crystal; system; method; remark; result
N absorbed interstitially just under the Si-terminated (112) surface of MoSi₂ (tetragonal); N areal density 1.2 nm⁻², energetically preferred site between 2.15 and 4.3 Å deep; BEEF-vdW on rescaled rev-vdW-DF2 geometries; the same calculation in rev-vdW-DF2 missed its lab check on pure metals; "N absorption energy E_abs referenced to gas-phase NH₃ − 3/2 H₂ (negative values are exothermic) 2.99 eV; energy with respect to surface-adsorbed N 3.00 eV"
subsurface H interstitial in Al₃Sc(111) (Al/Sc termination); H areal density 1.1 nm⁻², energetically preferred site between 2.15 and 4.3 Å deep; BEEF-vdW on rescaled rev-vdW-DF2 geometries; the same calculation in rev-vdW-DF2 missed its lab check on pure metals; "hydrogen absorption energy E_abs referenced to gas-phase 1/2 H₂ (negative values are exothermic) 0.62 eV; energy with respect to surface-adsorbed H 0.96 eV"